harmonic transition-state theory on r2SCAN+rVV10//rev-vdW-DF2 gives the reaction CH₃C(O)CHC(CH₂)O* + O* → CH₂C(O)CHC(CH₂)O* + OH* on the Mo(111) surface (remark: the same calculation in rev-vdW-DF2 missed its lab check on barriers) a log10 of the forward rate constant in s⁻¹ (200 °C, per site at unit coverages) of 6.2, a log10 of the forward rate constant in s⁻¹ (300 °C, per site at unit coverages) of 7.3, a log10 of the forward rate constant in s⁻¹ (400 °C, per site at unit coverages) of 8.0 and a log10 of the backward rate constant in s⁻¹ (300 °C, per site at unit coverages) of 8.4.
harmonic transition-state theory on rev-vdW-DF2 gives the reaction Ru(Me-amd)2* → Ru(CH3NC(CH3)NCH2)(Me-amd)* + H* on Ru(0001) (Me-amd: N,N'-dimethylacetamidinate) (remark: this method missed its lab check on barriers) a log10 of the forward rate constant in s⁻¹ (200 °C) of 9.7, a log10 of the forward rate constant in s⁻¹ (300 °C) of 10.3, a log10 of the forward rate constant in s⁻¹ (400 °C) of 10.7 and a log10 of the backward rate constant in s⁻¹ (300 °C, per site at unit coverages) of 5.5.
harmonic transition-state theory on RPBE//rev-vdW-DF2 predicts that cleavage of chlorine from surface-bound SiHCl₃, with SiHCl₂ and Cl both staying adsorbed, on tetragonal MoSi₂(112) terminated by silicon (remark: the reactant is unbound in this method, so this means little) has a log10 of the forward rate constant in s⁻¹ (200 °C) of 4.0, a log10 of the forward rate constant in s⁻¹ (300 °C) of 5.5 and a log10 of the forward rate constant in s⁻¹ (400 °C) of 6.5.
harmonic transition-state theory on rev-vdW-DF2 gives the reaction Ir(MeCp)(chd)* → Ir(cyclo[CH2CHCHCHCHCH])(MeCp)* + H* on Ir(111) precovered with 5.0 O per nm² (1.61 nm² cell, chd: 1,3-cyclohexadiene) (remark: this method missed its lab check on clean surfaces' barriers; may be too fast, as any rise to the separated fragments isn't counted) a log10 of the forward rate constant in s⁻¹ (200 °C) of 9.7, a log10 of the forward rate constant in s⁻¹ (300 °C) of 10.3 and a log10 of the forward rate constant in s⁻¹ (400 °C) of 10.8.
harmonic transition-state theory on r2SCAN+rVV10//rev-vdW-DF2 gives cyclo[CCCH₂CHCHCCH₂CH]* → cyclo[CCCH₂CHCHCCHCH]* + H* on Rh(111) (remark: the same calculation in rev-vdW-DF2 missed its lab check on barriers; the slab's lower magnetic state isn't used) a log10 of the forward rate constant in s⁻¹ (200 °C) of 9.4, a log10 of the forward rate constant in s⁻¹ (300 °C) of 10.1, a log10 of the forward rate constant in s⁻¹ (400 °C) of 10.6 and a log10 of the backward rate constant in s⁻¹ (300 °C, per site at unit coverages) of 5.5.
harmonic transition-state theory on r2SCAN+rVV10//rev-vdW-DF2 gives the reaction cyclo[CH(SiI)CHCHCHCH]* → cyclo[CH(Si)CHCHCHCH]* + I* on Ru/Si-terminated CsCl-type RuSi(110) (remark: the same calculation in rev-vdW-DF2 missed its lab check on barriers; close to its periodic image, so may depend on the cell's size; the barrier may be far too high, as the path may not begin at the reactant's lowest pose; DFT didn't follow the whole path) a log10 of the forward rate constant in s⁻¹ (200 °C) of 7.4, a log10 of the forward rate constant in s⁻¹ (300 °C) of 8.3, a log10 of the forward rate constant in s⁻¹ (400 °C) of 8.9 and a log10 of the backward rate constant in s⁻¹ (300 °C, per site at unit coverages) of 8.9.
harmonic transition-state theory on optB88-vdW//rev-vdW-DF2 predicts that the reaction AlH(CH3)2I* + TiI3* → Ti(CH3)I3* + AlH(CH3)I* on Al-terminated Al3Ti(110) (remark: the same calculation in rev-vdW-DF2 missed its lab check on barriers; a bond is so stretched that an adsorbate may be little more than its pieces) has a log10 of the forward rate constant in s⁻¹ (200 °C, per site at unit coverages) of 5.1, a log10 of the forward rate constant in s⁻¹ (300 °C, per site at unit coverages) of 6.2 and a log10 of the forward rate constant in s⁻¹ (400 °C, per site at unit coverages) of 6.9.
harmonic transition-state theory on optB88-vdW//rev-vdW-DF2 gives the reaction SiHCH3* → SiCH3* + H* on Co/Si-terminated CoSi2(110) (remark: the same calculation in rev-vdW-DF2 missed its lab check on barriers) a log10 of the forward rate constant in s⁻¹ (200 °C) of 11.9, a log10 of the forward rate constant in s⁻¹ (300 °C) of 12.1, a log10 of the forward rate constant in s⁻¹ (400 °C) of 12.3 and a log10 of the backward rate constant in s⁻¹ (300 °C, per site at unit coverages) of 9.5.
harmonic transition-state theory on r2SCAN+rVV10//rev-vdW-DF2 gives the reaction SiH2OCH(CH3)2* → SiHOCH(CH3)2* + H* on Si-terminated C54-TiSi2(111) (remark: the same calculation in rev-vdW-DF2 missed its lab check on barriers) a log10 of the forward rate constant in s⁻¹ (200 °C) of 9.7, a log10 of the forward rate constant in s⁻¹ (300 °C) of 10.3, a log10 of the forward rate constant in s⁻¹ (400 °C) of 10.7 and a log10 of the backward rate constant in s⁻¹ (300 °C, per site at unit coverages) of 8.8.